First-principles data

Al1 As4 Ga1 Ge1 Hg1 (021) (space group No. 16) by r²SCAN => specific surface energy 0.7 J/m²
H1 P1 Pt1 Se1 (101) (space group No. 7) by r²SCAN (remark: may be polar) => specific surface energy 0.7 J/m²
barium gallium nitride (Ba2GaN2) (space group No. 139), (103) facet by r2SCAN+rVV10 (remark: perhaps lowered by a distortion) => specific surface energy 0.5 J/m²
magnesium gold oxide (MgAu2O4) (space group No. 88), (101) facet by r²SCAN => specific surface energy 1.6 J/m²
intermetallic CaPr2YZn2 (10-1) (space group No. 11) by r²SCAN => specific surface energy 0.9 J/m²
wurtzite beryllium sulfide (10-10) by r2SCAN+rVV10 => specific surface energy 0.8 J/m²
magnesium selenide (10-10) (space group No. 194) by r2SCAN+rVV10 => specific surface energy 0.7 J/m²
calcium iron nitride (Ca2Fe2N3) (space group No. 12), (11-1) facet by r²SCAN => specific surface energy 1.0 J/m²
intermetallic Mg2Zn3Ga (11-20) (space group No. 194) by r²SCAN => specific surface energy 0.9 J/m²
ZnAl2SnN4 (space group I-42m), (112) surface by r²SCAN (remark: may be polar) => specific surface energy 2.2 J/m²
Ba1 La1 O13 Si3 Y3 (010) (space group No. 4) by r²SCAN (remark: may be polar) => specific surface energy 0.9 J/m²
Cl5 Cs2 I1 (100) (space group No. 11) by r²SCAN => specific surface energy 0.1 J/m²
B4 N1 Zr3 (10-14) (space group No. 166) by r²SCAN => specific surface energy 3.0 J/m²
indium gallium selenide (InGaSe2) (space group No. 187), (11-24) facet by r2SCAN+rVV10 => specific surface energy 0.7 J/m²
Al2 Ca2 Cu1 O12 Sb2 Zn1 (001) (space group No. 86) by r²SCAN (remark: may be polar) => specific surface energy 1.6 J/m²
vanadium molybdenum nitride (VMoN2) (space group No. 187), (10-10) facet by r²SCAN => specific surface energy 2.4 J/m²
Al2 Ga1 K1 P4 Sn1 (0001) (space group No. 186) by r2SCAN+rVV10 (remark: may be polar) => specific surface energy 0.7 J/m²
magnesium mercury zinc selenide (MgHg2ZnSe4) (space group No. 121), (001) facet by r²SCAN => specific surface energy 0.2 J/m²
Rb4Pt3S5 (space group Fmmm), (012) surface by r²SCAN => specific surface energy 0.3 J/m²
Sb6Te13 (space group P-3m1), (0001) surface by r2SCAN+rVV10 => specific surface energy 0.2 J/m²
cesium mercury aluminum telluride (CsHg2AlTe4) (space group No. 152), (01-13) facet by r²SCAN => specific surface energy 0.2 J/m²
Al2 As4 Mg1 Si1 (121) (space group No. 82) by r2SCAN+rVV10 => specific surface energy 0.9 J/m²
beryllium selenide (21-30) (space group No. 194) by r²SCAN (remark: perhaps lowered by a distortion) => specific surface energy 0.2 J/m²
NaBC (space group P63/mmc), (0001) surface by r²SCAN (remark: may be polar) => specific surface energy 1.8 J/m²
trifluorosulfonium tetrafluoroborate (111) (space group No. 197) by r2SCAN+rVV10 => specific surface energy 0.0 J/m²
SrGeO3 (space group Pm-3m), (110) surface by r²SCAN => specific surface energy 1.3 J/m²
B2 Mo1 Te4 (10-15) (space group No. 187) by r2SCAN+rVV10 (remark: may be polar) => specific surface energy 0.8 J/m²
Bi2 I4 O1 (110) (space group No. 2) by r2SCAN+rVV10 => specific surface energy 0.2 J/m²
Cs2 O1 Te2 (110) (space group No. 9) by r2SCAN+rVV10 (remark: perhaps lowered by a distortion) => specific surface energy 0.2 J/m²
lithium neodymium germanide (Li4Nd3Ge4) (space group No. 71), (121) facet by r²SCAN => specific surface energy 1.1 J/m²
titanium niobium molybdenum carbide (Ti2Nb3MoC6) (space group No. 12), (131) facet by r²SCAN => specific surface energy 1.6 J/m²
strontium gallium germanide (Sr4Ga8Ge15) (space group No. 146), (01-12) facet by r2SCAN+rVV10 (remark: perhaps lowered by a distortion) => specific surface energy 1.0 J/m²